Computed values

Compound & Symmetry & Method & Result \\
\hline
PuRhAsH & P4/nmm & r2SCAN & average QTAIM charge of Pu 1.48 e; average QTAIM charge of Rh -0.34 e; average QTAIM charge of As -0.52 e; average QTAIM charge of H -0.62 e \\
BaPdSi (barium palladium silicide) & P2_1/c & r2SCAN & average QTAIM charge of Ba 1.26 e; average QTAIM charge of Pd -1.09 e; average QTAIM charge of Si -0.17 e \\
Zr-Ta-Ni compound ZrTaNi6 & P-6m2 & r2SCAN & average QTAIM charge of Zr 1.62 e; average QTAIM charge of Ta 1.35 e; average QTAIM charge of Ni -0.49 e \\
Rb4K2Be2O5 (rubidium potassium beryllium oxide) & C2/m & r2SCAN & average QTAIM charge of Rb 0.80 e; average QTAIM charge of K 0.80 e; average QTAIM charge of Be 1.73 e; average QTAIM charge of O -1.65 e \\
La-Ag-Au compound La2AgAu3 & Fmmm & r2SCAN & average QTAIM charge of La 1.63 e; average QTAIM charge of Ag -0.46 e; average QTAIM charge of Au -0.93 e \\
Ni3Ge & Fm-3m & r2SCAN & average QTAIM charge of Ni -0.05 e; average QTAIM charge of Ge 0.16 e \\
CsNaPaS3 & P21/m & r2SCAN+rVV10 & average QTAIM charge of Cs 0.79 e; average QTAIM charge of Na 0.85 e; average QTAIM charge of Pa 2.24 e; average QTAIM charge of S -1.29 e \\
Y-Mg-Zn compound Y6Mg5Zn & Cmmm & r2SCAN & average QTAIM charge of Y 1.09 e; average QTAIM charge of Mg -0.91 e; average QTAIM charge of Zn -2.01 e \\
Co-Zn compound CoZn & Pmma & r2SCAN & average QTAIM charge of Co -0.06 e; average QTAIM charge of Zn 0.06 e \\
C9H10AsNO4 & P-1 & r2SCAN+rVV10 & average QTAIM charge of C 0.15 e; average QTAIM charge of H 0.24 e; average QTAIM charge of As 2.49 e; average QTAIM charge of O -1.23 e; average QTAIM charge of N -1.35 e \\
Ca4PCl5 & C2/m & r2SCAN+rVV10 & average QTAIM charge of Ca 1.53 e; average QTAIM charge of P -2.00 e; average QTAIM charge of Cl -0.83 e \\
RbHgFe2Br8 (rubidium mercury iron bromide) & P-1 & r2SCAN+U+rVV10 & average QTAIM charge of Rb 0.87 e; average QTAIM charge of Hg 0.76 e; average QTAIM charge of Fe 1.31 e; average QTAIM charge of Br -0.53 e \\
TlIn2PaSe4 & P2/m & r2SCAN+rVV10 & average QTAIM charge of Tl 0.50 e; average QTAIM charge of In 0.76 e; average QTAIM charge of Pa 2.03 e; average QTAIM charge of Se -1.01 e \\
Cs3Sc3NpS8 (cesium scandium neptunium sulfide) & R-3m & r2SCAN+rVV10 & average QTAIM charge of Cs 0.80 e; average QTAIM charge of Sc 1.89 e; average QTAIM charge of Np 2.03 e; average QTAIM charge of S -1.26 e \\
La-Y-Ag-Sn compound LaY2Ag4Sn4 & Immm & r2SCAN & average QTAIM charge of La 1.45 e; average QTAIM charge of Y 1.67 e; average QTAIM charge of Ag -0.51 e; average QTAIM charge of Sn -0.69 e \\
Sr-Pt-Ga compound Sr3PtGa3 & C2/m & r2SCAN & average QTAIM charge of Sr 1.32 e; average QTAIM charge of Pt -1.62 e; average QTAIM charge of Ga -0.78 e \\
C12H10Cl2N2 & P-1 & r2SCAN+rVV10 & average QTAIM charge of C 0.22 e; average QTAIM charge of H 0.04 e; average QTAIM charge of N -1.27 e; average QTAIM charge of Cl -0.23 e \\
Mg2Rh5ZnP2 (magnesium rhodium zinc phosphide) & P4/mbm & r2SCAN & average QTAIM charge of Mg 1.65 e; average QTAIM charge of Rh -0.62 e; average QTAIM charge of Zn 0.27 e; average QTAIM charge of P -0.23 e \\
Cu2FeSbO6 & P1 & r2SCAN+U & average QTAIM charge of Cu 1.24 e; average QTAIM charge of Fe 1.97 e; average QTAIM charge of Sb 3.03 e; average QTAIM charge of O -1.25 e \\
EuLu2Te4 & P2/m & r2SCAN+rVV10 & average QTAIM charge of Eu 1.42 e; average QTAIM charge of Lu 1.81 e; average QTAIM charge of Te -1.26 e \\
Sr-Mg-Au-Al compound Sr2MgAu3Al4 & P-4m2 & r2SCAN & average QTAIM charge of Sr 1.38 e; average QTAIM charge of Mg 1.41 e; average QTAIM charge of Au -2.62 e; average QTAIM charge of Al 0.92 e \\
Nb-Co-Rh compound NbCoRh & Cmcm & r2SCAN & average QTAIM charge of Nb 1.22 e; average QTAIM charge of Co -0.31 e; average QTAIM charge of Rh -0.91 e \\
CsTlI4 (cesium thallium iodide) & P2_1/c & r2SCAN+rVV10 & average QTAIM charge of Cs 0.85 e; average QTAIM charge of Tl 0.75 e; average QTAIM charge of I -0.40 e \\
KCuAm2Se4 & Cmcm & r2SCAN+rVV10 & average QTAIM charge of K 0.82 e; average QTAIM charge of Cu 0.38 e; average QTAIM charge of Am 1.58 e; average QTAIM charge of Se -1.09 e \\
Ti3Nb & Amm2 & r2SCAN & average QTAIM charge of Ti 0.22 e; average QTAIM charge of Nb -0.66 e \\
Ac2HgPuO8 & P2/m & r2SCAN & average QTAIM charge of Hg 0.96 e; average QTAIM charge of Ac 2.36 e; average QTAIM charge of Pu 2.80 e; average QTAIM charge of O -1.06 e \\
K6HBr5 & C2/m & r2SCAN+rVV10 & average QTAIM charge of K 0.83 e; average QTAIM charge of H -0.80 e; average QTAIM charge of Br -0.84 e \\
Ti3AlC2 & P63/mmc & r2SCAN & average QTAIM charge of Ti 1.57 e; average QTAIM charge of Al -0.80 e; average QTAIM charge of C -1.95 e \\
Ba2PbAsP & P2_1/m & r2SCAN+rVV10 & average QTAIM charge of Ba 1.32 e; average QTAIM charge of Pb 0.28 e; average QTAIM charge of As -1.39 e; average QTAIM charge of P -1.54 e \\
Rb7RhO6 (rubidium rhodium oxide) & Ibam & r2SCAN & average QTAIM charge of Rb 0.81 e; average QTAIM charge of Rh 1.37 e; average QTAIM charge of O -1.17 e \\
SrCo3P2 & C2/m & r2SCAN & average QTAIM charge of Sr 1.36 e; average QTAIM charge of Co 0.09 e; average QTAIM charge of P -0.82 e \\
Ca-Au-Ga-Al compound CaAu2GaAl & I-4m2 & r2SCAN & average QTAIM charge of Ca 1.46 e; average QTAIM charge of Au -1.75 e; average QTAIM charge of Ga 0.36 e; average QTAIM charge of Al 1.68 e \\